First-principles data

Formula & Symmetry & Case & Theory & Result \\
\hline
orthorhombic LiInSnO$_4$ & Pmc2$_1$ & - & PBE & calculated bandgap energy 1.88 eV \\
rhombohedral Sc$_2$TaNbSe$_6$ & R3 & +3% isotropic strain within the (0001) plane & SevenNet-0 (machine-learned potential) & mean atomic volume 23.7 Å³/atom \\
Sn$_2$SSe & - & isolated sheet, uniaxial ε = +1.2% along the shortest lattice translation & rev-vdW-DF2 & strain energy per atom 0.638 meV atom⁻¹; uniaxial stress (tension positive) 0.406 N/m \\
Ti3VO6 & Pm & - & SCAN & calculated bandgap energy 0.00 eV \\
tetragonal HfTiO$_4$ & I-4m2 & - & PBE & mean atomic volume 13.0 Å³/atom \\
tetragonal MgHgI$_4$ & P-4m2 & (001)-plane biaxial strain: +1.5%, cell clamped out of plane & PBE+D3(BJ) & softest optical mode frequency at q = 0 (negative if unstable) 17.21 1/cm \\
monoclinic Sr$_4$Cd$_4$Pb$_3$Te$_3$ & Cm & -4.5% isotropic strain within the (001) plane & PET-OMAD-S (machine-learned potential) & strain energy per atom 18.04 meV atom⁻¹; average of the two in-plane principal stresses (tension taken as positive) -2.167 GPa \\
Ga5Te3S2 & I4/mmm & at 4 GPa & LDA & density of states within about 0.2 eV of the Fermi energy 0.335 states/eV per atom \\